Computed values

Formula & Symmetry & System & Functional & Remark & Surface energy [J/m2] \\
\hline
Pt1 Ta5 (100) & C2/m & t$_{film}$ = 14.4 Å & PBEsol & - & 3.63 \\
Al1 Nb1 O4 (110) & I4$_{1}$md & t$_{film}$ = 9.1 Å & LDA & doubtful: it includes the strain energy of another functional's geometry & 1.25 \\
scheelite-type LiBiF$_{4}$ (001) & - & t$_{film}$ = 5.6 Å & MACE-MPA-0 (machine-learned potential) & - & 0.48 \\
Br2 Cl2 Cs2 Pb1 (001) & I4/mmm & t$_{film}$ = 8.9 Å & HISS+SOC & doubtful: it includes the strain energy of another functional's geometry & 0.08 \\
Al2 Ge1 La2 (100) & Cmcm & t$_{film}$ = 6.1 Å & r2SCAN & doubtful: the cells may differ in a second way, such as a distortion that only some of them made, so their differences needn't come from the stated change & 1.05 \\
Bi2 La3 Se1 (10$\bar{1}$0) & P$\bar{3}$m1 & t$_{film}$ = 15.7 Å & HSE06 & doubtful: it includes the strain energy of another functional's geometry & 1.24 \\
Hf3 Ni1 Ru2 (110) & P4/mmm & t$_{film}$ = 6.8 Å & SevenNet-0 (machine-learned potential) & - & 1.65 \\
Ag1 Pd6 Zn2 (001) & Fmmm & t$_{film}$ = 12.0 Å & PBEsol & - & 1.76 \\
HfMo2Ga2 & P4/mbm & (101) surface, 10.6 Å film & vdW-DF3-opt1 & doubtful: it includes the strain energy of another functional's geometry & 2.51 \\
Cu1 In2 Pd8 (100) & C2/m & t$_{film}$ = 6.7 Å & SevenNet-l3i5 (machine-learned potential) & - & 1.23 \\
Y3Zn2Ga & P4/mmm & (110) surface, 5.0 Å film & WC & doubtful: it includes the strain energy of another functional's geometry & 1.37 \\
Pt2Ga2Al & P-3m1 & (11-20) surface, 12.7 Å film & PBEsol & - & 1.32 \\
Ga2 Mo1 Ti2 (101) & P4/mbm & t$_{film}$ = 12.1 Å & HSE06 & doubtful: it includes the strain energy of another functional's geometry & 2.16 \\
Hf1 O6 Pt2 (11$\bar{2}$0) & P$\bar{3}$1m & t$_{film}$ = 10.4 Å & vdW-DF3-opt2 & doubtful: it includes the strain energy of another functional's geometry & 2.02 \\
Co1 Rh1 Se4 Ti1 (010) & Cm & t$_{film}$ = 5.2 Å & r2SCAN & - & 0.75 \\
B1 K1 S2 (10$\bar{1}$1) & R$\bar{3}$c & t$_{film}$ = 10.7 Å & HSE06 & - & 0.15 \\
Cr2MoVN4 & P-6m2 & (11-20) surface, 5.5 Å film & HSE06 & doubtful: it includes the strain energy of another functional's geometry & 2.91 \\
Mo1 Nb1 P3 Ta1 (010) & Amm2 & t$_{film}$ = 9.8 Å & r²SCAN+SOC & doubtful: it includes the strain energy of another functional's geometry & 2.53 \\
Au2AgZn & P4/mmm & (110) surface, 10.4 Å film & LDA (VWN) & doubtful: it includes the strain energy of another functional's geometry & 1.21 \\
Fr2 Te3 Zn2 (010) & C2/m & t$_{film}$ = 11.2 Å & r²SCAN+D3(BJ) & doubtful: the cell's symmetry or starting geometry may have kept it from a lower structure & 0.24 \\
FeCoAl2 & Fm-3m & (110) surface, 4.0 Å film & PBEsol+SOC & - & 2.34 \\
La1 P2 Sc1 (10$\bar{1}$0) & R$\bar{3}$m & t$_{film}$ = 11.5 Å & HSE06 & doubtful: it includes the strain energy of another functional's geometry & 1.65 \\
RuIr & P-3m1 & (10-10) surface, 7.0 Å film & r²SCAN+rVV10 & doubtful: it includes the strain energy of another functional's geometry & 3.26 \\
BaSrCuGe & R3m & (11-20) surface, 4.3 Å film & LDA & doubtful: it includes the strain energy of another functional's geometry & 0.64 \\